{"compound": "orthorhombic Sr2CdO3", "space_group": "No. 71", "method": "r2SCAN", "formation energy [eV per atom]": -2.4}
{"compound": "tetragonal RuRh4Al5", "space_group": "No. 83", "method": "PBEsol", "formation energy [eV per atom]": -1.0}
{"compound": "hexagonal LuPt2Al3", "space_group": "No. 191", "method": "LDA", "formation energy [eV per atom]": -1.0}
{"compound": "monoclinic GaY2ScN4", "space_group": "No. 8", "method": "PET-OMAD-S (machine-learned potential)", "formation energy [eV per atom]": -1.4}
{"compound": "hexagonal CrPb2", "space_group": "No. 181", "method": "PBEsol", "formation energy [eV per atom]": 0.6}
{"compound": "rhombohedral CaPtCu2", "space_group": "No. 160", "method": "PET-OMat-S (machine-learned potential)", "formation energy [eV per atom]": -0.4}
{"compound": "rhombohedral TaMoCN", "space_group": "No. 160", "method": "PBEsol", "formation energy [eV per atom]": -0.5}
{"compound": "monoclinic SrC2N2Se2", "space_group": "No. 15", "method": "PET-OMat-S (machine-learned potential)", "formation energy [eV per atom]": -0.4}
{"compound": "rhombohedral La2CoNiS6", "space_group": "No. 148", "method": "r2SCAN", "formation energy [eV per atom]": -1.4}
{"compound": "monoclinic Mg2Cd", "space_group": "No. 15", "method": "PET-OMAD-S (machine-learned potential)", "formation energy [eV per atom]": -0.1}
{"compound": "hexagonal ZrNi2Al", "space_group": "No. 194", "method": "SCAN", "formation energy [eV per atom]": -0.7}
{"compound": "monoclinic Zr4Ti2AgIn", "space_group": "No. 6", "method": "r2SCAN", "formation energy [eV per atom]": -0.1}
{"compound": "rhombohedral CoAlF6", "space_group": "No. 148", "method": "SCAN+rVV10", "remark": "doubtful: it includes the strain energy of another functional's geometry", "formation energy [eV per atom]": -3.0}
{"compound": "CrB-type YGe", "method": "r2SCAN+SOC", "remark": "doubtful: it includes the strain energy of another functional's geometry", "formation energy [eV per atom]": -1.0}
{"compound": "tetragonal RbNa2TaSe4", "space_group": "No. 121", "method": "r2SCAN+D3(BJ)-ATM", "formation energy [eV per atom]": -1.2}
{"compound": "orthorhombic Hf4Nb4AlIn", "space_group": "No. 65", "method": "PET-OMat-S (machine-learned potential)", "formation energy [eV per atom]": -0.1}
{"compound": "trigonal Zr2NbVN4", "space_group": "No. 156", "method": "r2SCAN", "formation energy [eV per atom]": -1.5}
{"compound": "tetragonal CaNbNO2", "space_group": "No. 99", "method": "SCAN+rVV10", "formation energy [eV per atom]": -2.6}
{"compound": "orthorhombic TaAlSn", "space_group": "No. 74", "method": "r2SCAN+SOC", "formation energy [eV per atom]": 0.1}
{"compound": "AuBSe2", "space_group": "I-42d", "method": "PBEsol", "formation energy [eV per atom]": 0.1}
{"compound": "La2Pd3", "space_group": "Immm", "method": "BEEF-vdW", "formation energy [eV per atom]": -0.8}
{"compound": "orthorhombic Ru2GeSb", "space_group": "No. 26", "method": "TPSS", "remark": "doubtful: it includes the strain energy of another functional's geometry", "formation energy [eV per atom]": -0.2}
{"compound": "triclinic NaLi5Cl3Br3", "space_group": "No. 1", "method": "r2SCAN", "formation energy [eV per atom]": -1.9}
{"compound": "monoclinic SrMg2In3Pd2", "space_group": "No. 8", "method": "HSE06", "formation energy [eV per atom]": -0.6}